Simulation summary

crystal  symmetry  case  theory  E_f [eV]
ordered GaSb0.25As0.75  P-43m  neutral Ga vacancy, pure-element reservoirs, 32-atom supercell  GGA-PBE  2.69